{"formula": "Sc₃NO₃", "sg": "P2₁/m", "case": "(010)-oriented surface, thickness t = 6.3 Å", "xc": "HLE16", "ionization potential (IP) [eV]": 6.28}
{"formula": "ZnIn2MnO6", "sg": "R3", "case": "Pb substituting for In (site 1 of 2), 1 in 8", "xc": "DFT-PBEsol", "theoretical widest band gap in the vicinity of the Fermi level [eV]": 0.307, "theoretical highest occupied to lowest unoccupied eigenvalue gap [eV]": 0.278}
{"formula": "Hf₅Mn₄Ga", "sg": "P4/mmm", "xc": "BLYP", "remark": "doubtful: it includes the strain energy of another functional's geometry", "heat of formation [eV per atom]": -0.17}
{"formula": "BaSi7P10", "sg": "P1", "case": "Se substituting for P (site 3 of 10), 1 in 20", "xc": "DFT-HSE06", "theoretical widest band gap in the vicinity of the Fermi level [eV]": 1.185, "theoretical highest occupied to lowest unoccupied eigenvalue gap [eV]": 0.000}